Computed values

A nearest-neighbor C_O–Ga_i pair in beta-Ga2O3 in No. 12 (q = +3, 3-coordinate O site, point group C1) was studied in RPBE at r2SCAN's lattice, where its C–O bond length at the defect equals 1.541 angstrom.
Within transition-state theory on RPBE//r2SCAN+rVV10, the etch step (*N)2GeF2 + HF(g) → (*N)GeF3···*NH (HF adding across the Ge-N back bond; once the site has reacted with 1 HF; Ge in place of the reacting Si atom; the site also has a dative bond to *NH2) on β-phase Si3N4(0001) with mixed surface termination, 6.0 NH2 plus 6.0 NH per nm² (lateral cell area of 1.50 nm²) (remark: r2SCAN+rVV10 missed its lab check on barriers) is found to have a log10 of the gas-surface reaction rate per open site in s⁻¹ at 1 Torr and 250 °C, gas phase as the initial state of -1.5, a log10 of the gas-surface reaction rate per open site in s⁻¹ at 1 Torr and 600 °C, gas phase as the initial state of -0.1, a log10 of the kinetic constant in s⁻¹ for the adsorbed molecule passing over the barrier at 25 °C of -3.3, a log10 of the kinetic constant in s⁻¹ for the adsorbed molecule passing over the barrier at 250 °C of 3.4 and a log10 of the kinetic constant in s⁻¹ for the adsorbed molecule passing over the barrier at 600 °C of 7.0.